We ran HSE06 on a sheet of F12 Mn1 Ta2 and found that its IP is 9.14 eV.
We ran HSE06 on the Y_In defect in CsCl-type PdIn (1 in 16) and found that its ΔE_sub is -1.07 eV.
When Ge1 S4 Se4 Si3 in P1 is calculated with LDA, the average electron effective mass is 1.11 m0.
When a sheet of Ag2 Br6 Cr1 in R3̄ (1 layer) is calculated with HSEsol (remark: doubtful: this k-mesh is coarse for a metal), the electron work function is 6.91 eV.
When CsCl-type RhIn in Pm-3m is calculated with LDA, the near-Fermi-level density of states (DOS, window half-width ≈ 0.4 eV) is 0.518 states/eV per atom.
When the (010) face of Ag3 Bi1 Cd2 O6 in C2/m (5.1 Å film) is calculated with r2SCAN, the mean nearest-neighbour (NN) spacing is 2.092 Å, the slab thickness between the outermost nuclei is 3.163 Å and the minimum nearest-neighbour distance is 2.014 Å.
When Ag2 B2 Se3 Te1 in P1 is calculated with GW (G0W0@PBE), the calculated energy gap is 2.07 eV.
We ran r2SCAN on Al1 Au2 Ca1 in P6₃/mmc and found that its near-Fermi-level density of states (DOS, window half-width ≈ 0.4 eV) is 0.366 states/eV per atom.
When YTaAl in P4/nmm is calculated with vdW-DF (remark: doubtful: it includes the strain energy of another functional's geometry), the formation enthalpy is -0.23 eV per atom.
We ran r2SCAN+D3(BJ) on Hf4ZnN2 in P21/m and found that its near-Fermi-level density of states (DOS, window half-width ≈ 0.4 eV) is 0.292 states/eV per atom.
When the neutral Cd_Te defect in hexagonal cadmium(II) telluride (36-atom cell, Te-rich) is calculated with PET-OMat-S+D3(BJ) (machine-learned potential), the formation energy is 3.65 eV.
We ran PBEsol on Ag1 Sn1 Te3 Y1 in P2₁/m and found that its polycrystalline shear wave velocity is 1.733 km/s and its Debye temperature derived from elastic moduli is 187.6 K.
We ran r2SCAN+rVV10 on the (100) face of Co3 Pd2 Pt1 in C2/m (21.9 Å film) and found that its magnetic moment per atom is 1.19 μ_B/atom.
When a sheet of Hf1 S4 Sn1 in C2/c (2 layers) is calculated with HSE06+D3, the mean nearest-neighbour (NN) spacing is 2.517 Å, the thickness d from the bottommost to the topmost atom is 9.045 Å and the mean interlayer distance is 6.133 Å.
We ran PBEsol on O substituting for N in CrNbCN in P4/mmm (1 in 8) and found that its ΔE_sub is -1.78 eV.
We ran PET-OMat-S (machine-learned potential) on Cu1 La2 Ni1 O6 in R3̄ and found that its lowest optical phonon frequency at Γ (imaginary shown as negative) is 81.36 1/cm.
When the Cs_K defect in Au1 Br6 K2 Mn1 in P1̄ (1 in 6) is calculated with r2SCAN, the total magnetization of the cell is 12 μB and the largest atomic spin magnetic moment is 3.977 μB.
We ran r2SCAN+D3(BJ)-ATM on the (101̄1) face of ζ-V₄C₃ (12.5 Å film) and found that its near-Fermi-level density of states (DOS, window half-width ≈ 0.2 eV) is 0.519 states/eV per atom.
We ran rMS-RPBEl on the Sn_In defect in In1 Pd2 S3 in P3̄m1 (1 in 6) (remark: doubtful: it includes the strain energy of another functional's geometry) and found that its ΔE_sub is 0.32 eV.
We ran LDA on the (101) face of Ga1 Ni2 Sc3 in P4/mmm (12.0 Å film) (remark: doubtful: it includes the strain energy of another functional's geometry) and found that its surface energy per unit area is 1.92 J/m².
We ran r2SCAN50 on the neutral Vac_Ga defect (site 2 of 3) in Al3 Ga3 In1 N7 in R3m (42-atom cell) and found that its calculated HOMO-LUMO gap is 2.585 eV, its total magnetization of the cell is 3 μB and its largest atomic spin magnetic moment is 0.675 μB.
We ran PBEsol on a neutral Cu vacancy in CuSn2SeS3 in R-3m (28-atom cell, from the pure elements) and found that its formation energy is 0.12 eV.
We ran PET-MAD-S 1.6 (machine-learned potential) on C1 Hf2 Se1 in P6₃/mmc and found that its C44 is 134.5 GPa, its Hill-averaged Poisson ratio is 0.190, its polycrystalline longitudinal elastic wave velocity vl is 5.169 km/s, its polycrystalline shear wave velocity is 3.199 km/s and its Debye temperature derived from elastic moduli is 418.8 K.
We ran MACE-MPA-0 (machine-learned potential) on Ga1 Sb1 Te3 in P2₁/m (remark: doubtful: it includes the strain energy of another functional's geometry) and found that its formation enthalpy is -0.22 eV per atom.